DFT results

According to r²SCAN+rVV10, the (001) surface of tetragonal Bi₂HTi₄ in #139 has a work function of 3.50 eV.
At the r²SCAN level, the (112) surface of tetragonal PPd₆ in #123 shows a work function of 5.04 eV.
At the r²SCAN level, the (10-10) surface of CaMgNi in P-62m (no spin) shows a work function of 2.68 eV.
At the GGA-PBE level, the (101) surface of tetragonal GeTh₂ in #140 shows a work function of 3.03 eV.
According to r²SCAN, the (041) surface of orthorhombic Ni₂Zr₃ in #65 (spin-unpolarized) has a work function of 3.80 eV.
At the GGA-PBE level, the (100) surface of rock-salt cerium monotelluride shows a work function of 3.01 eV.
According to r²SCAN+rVV10, the (111) surface of cubic IrRa₂ in #225 has a work function of 2.22 eV.
According to GGA-PBE, the (112̄0) surface of trigonal SrGe₂ (strontium digermanide) in #164 has a work function of 3.56 eV.